Calculations on a Zr-for-Ti substitution (site 2 of 3) in Hf1 N4 Ti3 in C2/m (1 out of 18) with HSE12 yield a DOS within ~0.4 eV of EF of 0.303 states/eV per atom. Calculations on a (100) slab of Cd1 Cs2 Ge1 Te4 in I-42m (18.0 Å thick film) with TM (remark: doubtful: it includes the strain energy of another functional's geometry) yield an E_surf of 0.23 J m⁻². Calculations on a neutral Sb-on-Se antisite (site 1 of 4) in TlSbSe2 in P1 (32-atom cell) with DFT (PBEsol) yield a largest atomic shift in the host crystal of 0.170 Å. Calculations on Zr5TiSn2 in Pm with BEEF-vdW yield a mean atomic volume of 21.9 Å³/atom. Calculations on a (10-10) slab of Ag1 Al1 Ga3 in P6_3mc (7.7 Å thick film) with WC yield a work function of 3.98 eV. With SOGGA, we obtain for a neutral As vacancy (site 1 of 3) in Ag1 As4 Ba2 Cu3 in P-4m2 (relative to the pure elements, supercell of 30 atoms) (remark: doubtful: it includes the strain energy of another functional's geometry) a formation energy of 1.19 eV. With DFT (PBEsol), we obtain for a (110) slab of As1 B2 P1 in I-42d (9.8 Å thick film) a conduction band minimum below the vacuum level of 5.00 eV. With DFT (PBEsol), we obtain for a (11-20) slab of As2 Ca1 Cu2 Sr1 in P-3m1 (4.2 Å thick film) an E_vac − E_VBM of 3.73 eV.